First-principles data

r2SCAN meta-GGA gives TmScS₃ in R32, #155 a volume of 22.7 Å³ per atom.